When BaSrV₂O₆ in P4/mmm is calculated with PBEsol, the formation enthalpy is -2.84 eV per atom.
We ran PBE+U on CuV₃O₇ in R3̄ and found that its formation enthalpy is -2.09 eV per atom.
When SiPSe3 in P21/c is calculated with vdW-DF2 (remark: doubtful: it relaxed to a cell whose proportions differ from the given one's by over 8%), the formation enthalpy is -0.02 eV per atom.
When NaTl-type LiZn in Fd-3m is calculated with r2SCAN, the formation enthalpy is -0.20 eV per atom.
We ran LAK on Sn₂HfZrO₆ in P4/mmm (remark: doubtful: it includes the strain energy of another functional's geometry) and found that its formation enthalpy is -2.61 eV per atom.
When beta-quartz GeO₂ is calculated with PBEsol, the formation enthalpy is -1.59 eV per atom. Measurements on GeO2 (phase not stated) find a formation enthalpy of -580 kJ/mol (298 K).
When ScCoB₄ in Pbam is calculated with PBE, the formation enthalpy is -0.64 eV per atom.
We ran AM05 on Ge₃C in P3m1 and found that its formation enthalpy is 0.56 eV per atom.
When PtPdGeSi in Pmc21 is calculated with PBEsol, the formation enthalpy is -0.57 eV per atom.
We ran PBE on Hf2NbCr2C5 in R3m (spins ferromagnetic) and found that its formation enthalpy is -0.43 eV per atom.
We ran PBEsol on CdPbSTe in P3m1 and found that its formation enthalpy is -0.31 eV per atom.
We ran PBEsol on ordered Hf₀.₅Zr₀.₅N in R3m and found that its formation enthalpy is -1.58 eV per atom.